Simulation summary

EV93 predicts that CuMnSnSe4 (space group Imma) has a density of electronic states g(E) within roughly 0.4 eV on either side of the Fermi level of 0.337 states/eV per atom, a spin polarization near E_F of 53.40 % and a largest atomic spin magnetic moment of 3.849 μ_B.
hybrid DFT (HSE06) predicts that a substitutional N impurity at the S site (N_S) (next to 2 Nb and 1 Ta) in a sheet of HfTaNb2S8 (1-in-24 replacement) has a density of electronic states g(E) within roughly 0.4 eV on either side of the Fermi level of 0.198 states/eV per atom.
DFT (PBEsol) gives a substitutional Au impurity at the Ru site (Au_Ru) in Nb6MoRu (space group I4/mmm) (1-in-4 replacement) a density of electronic states g(E) within roughly 0.4 eV on either side of the Fermi level of 0.741 states/eV per atom.
optB86b-vdW gives Pd2PtF9 (space group P321) a density of electronic states g(E) within roughly 0.4 eV on either side of the Fermi level of 0.689 states/eV per atom.